compound	case	functional	remark	Zn 1s binding energy shift without final-state effects, relative to the Zn average in the defect-free film [eV]	initial-state Zn 1s core-level binding energy shift relative to the same atom in the defect-free structure [eV]
non-crystalline In–Ga–Zn oxide with [In]:[Ga]:[Zn] = 1:3:6	Zn atom (bonded to 4 O; 2.77 Å from the defect) at interstitial H (charge +1; as a hydroxyl; nearest metals Zn at 2.3 Å, Zn at 2.4 Å, Zn at 2.8 Å, Zn at 2.9 Å and In at 2.9 Å)	r²SCAN	not checked against measurements; a learned potential made the glass; without the cell's charged background, about 0.2 eV higher per unit of positive charge; with the core hole its sign may differ	0.34	0.28
amorphous Ga-Zn oxide (Ga:Zn = 1:5)	Zn atom (bonded to 4 O; 2.96 Å from the defect) at an O vacancy (charge +2; the missing O was bonded to 2 Ga and 1 Zn; nearest metals Zn at 2.3 Å, Ga at 2.9 Å, Ga at 2.9 Å, Zn at 3.0 Å and Zn at 3.2 Å)	r²SCAN	not checked against measurements; a learned potential made the glass; includes a lasting rearrangement of the glass; without the cell's charged background, about 0.2 eV higher per unit of positive charge; with the core hole its sign may differ	0.18	-0.25
amorphous GaZnO_x (Ga/Zn = 1/2)	Zn atom (bonded to 4 O; 2.77 Å from the defect) at an O vacancy holding one H (charge -1; as H on metal; the missing O was bonded to 1 Ga and 3 Zn; nearest metals Zn at 1.7 Å, Ga at 1.9 Å, Zn at 1.9 Å, Zn at 2.0 Å and Zn at 3.5 Å)	r²SCAN	not checked against measurements; a learned potential made the glass; it may ionize in a larger cell; metals trap two of the electrons, and in HSE06 such forms are almost never as stable as charge +1; without the cell's charged background, about 0.2 eV higher per unit of positive charge; with the core hole its sign may differ	-0.53	0.01
non-crystalline In–Ga–Zn oxide with [In]:[Ga]:[Zn] = 1:2:1	Zn atom (with a share of the trapped electrons; neighbours O at 1.95, 1.97 and 2.00 Å; nearest metal In at 2.64 Å; 5.17 Å from the defect) at interstitial H (charge -1; as a hydroxyl; nearest metals In at 2.6 Å, In at 2.6 Å, Ga at 2.7 Å, Ga at 2.8 Å and Ga at 3.0 Å)	r²SCAN	not checked against measurements; a learned potential made the glass; metals trap two of the electrons, and in HSE06 such forms are almost never as stable as charge +1; includes a lasting rearrangement of the glass; without the cell's charged background, about 0.2 eV higher per unit of positive charge; with the core hole its sign may differ	0.67	0.64